Computed values

tetragonal AlRu2Sc in P4/mmm, tetragonal, (100)-oriented surface, ScRu-terminated, with RuAl beneath by r²SCAN => electron work function 4.3 eV
monoclinic GeAsTe3 in P2_1/m, monoclinic, (100)-oriented surface, Te-terminated, with As beneath by r2SCAN+rVV10 => electron work function 5.1 eV
Ba2CoRhGa6 in R-3m, (01-12) surface, ending in Ba over 2 Ga by r²SCAN => electron work function 2.6 eV
pyrite-type RhSe2, (111)-oriented surface, terminated by 3 Se, with Se beneath by r²SCAN => electron work function 5.6 eV
tetragonal ZrTbSb in I4/mmm, tetragonal, (101)-oriented surface, terminated by a half-occupied layer of Tb, with Zr beneath by r2SCAN+rVV10 => electron work function 3.4 eV
tetragonal Hg2Mg in I4/mmm, tetragonal, (001)-oriented surface, Hg-terminated, with Mg beneath by r²SCAN => electron work function 4.3 eV
Nd5Ga3 in I4/mcm, (001) surface, ending in 2 Nd over NdGa2 by r²SCAN => electron work function 3.1 eV
rhombohedral ordered ScSe0.5S0.5 in R3m, rhombohedral, (10-11)-oriented surface, Sc-terminated, with S beneath by r²SCAN => electron work function 3.2 eV
MoSi2-type ZnTi2, (001)-oriented surface, Zn-terminated, with Ti beneath by r²SCAN => electron work function 3.9 eV
Ti2Ir in I4/mmm, (001) surface, ending in half a plane of Ir over Ti by r²SCAN => electron work function 3.6 eV
orthorhombic Ba6Ge5N2 in Pmmn, orthorhombic, (011)-oriented surface, Ge-terminated, with Ba (out of BaGe) and Ge beneath by r²SCAN => electron work function 2.5 eV
NdFe2Si2 in I4/mmm, (001) surface, ending in half a plane of Nd over Si by r²SCAN => electron work function 2.2 eV
PtSe in P42/mmc, (100) surface, ending in half a plane of PtSe2 over Pt by r²SCAN => electron work function 5.5 eV
tetragonal Zr5Te4 in I4/m, tetragonal, (100)-oriented surface, Te-terminated, with Zr beneath by r²SCAN => electron work function 3.5 eV
P-AlTi3C, (110)-oriented surface, TiAlC-terminated, with 2 Ti beneath by r²SCAN => electron work function 3.6 eV
TmTl in Pm-3m, (111) surface, ending in half a plane of Tl over Tm by r²SCAN => electron work function 3.7 eV
Sc6AsS4 in Cmcm, (100) surface, ending in Sc6AsS4 over Sc6AsS4 by r²SCAN => electron work function 3.3 eV
cubic Ru3ZrC in Pm-3m, cubic, (110)-oriented surface, terminated by 2 Ru, with ZrRuC beneath by r²SCAN => electron work function 4.2 eV
Co4Al3Ge in Pmmm, (001) surface, ending in CoGe over Co by r²SCAN => electron work function 4.6 eV
tetragonal Al4ScY3 in P4/mmm, tetragonal, (001)-oriented surface, Al-terminated, with Sc beneath by r²SCAN => electron work function 4.1 eV
hexagonal Y5Sb3 in P6_3/mcm, hexagonal, (10-11)-oriented surface, terminated by a half-occupied layer of Y, with Sb beneath by r2SCAN+rVV10 => electron work function 3.1 eV
orthorhombic RuMo3Nb4 in Pmmm, orthorhombic, (001)-oriented surface, NbMo-terminated, with NbMo and NbMo beneath by r²SCAN => electron work function 4.5 eV
MnP-type WP in Pnma, orthorhombic, (100)-oriented surface, P-terminated, with W beneath by r²SCAN => electron work function 5.0 eV
cubic FeMoV2 in Fm-3m, cubic, (100)-oriented surface, MoFe-terminated, with 2 V beneath by r²SCAN => electron work function 3.7 eV
monoclinic Ir2CaSr3O9 in P2_1/c, monoclinic, (100)-oriented surface, terminated by a half-occupied layer of Ca, with O and Sr beneath by r²SCAN => electron work function 2.0 eV
filled skutterudite LaRu4As12 in Im-3, (110) surface, ending in 2 As over Ru2As2 by r²SCAN => electron work function 4.9 eV
monoclinic Pt2BaSb2 in C2/m, monoclinic, (11-1)-oriented surface, Sb-terminated, with Pt and Sb beneath by r²SCAN => electron work function 4.7 eV
Eu2In in Pnma, (100) surface, ending in Eu over Eu by r²SCAN => electron work function 2.2 eV
tetragonal GaNi2Ti2Sb in I-42d, tetragonal, (112)-oriented surface, GaSb-terminated, with 2 Ni beneath by r²SCAN => electron work function 4.8 eV
tetragonal Zn5Cu2Ni in I4/mmm, tetragonal, (001)-oriented surface, terminated by a half-occupied layer of Zn, with 2 Cu beneath by r²SCAN => electron work function 4.0 eV
tetragonal CuWTi in P4/nmm, tetragonal, (101)-oriented surface, WCu-terminated, with Ti beneath by r²SCAN => electron work function 4.3 eV
CuAu-ordered InCuSe2, (100)-oriented surface, CuSe-terminated, with InSe beneath by r2SCAN+rVV10 => electron work function 5.5 eV [experiment: InCuSe2 (chalcopyrite, I-42d): work function 5.2 eV]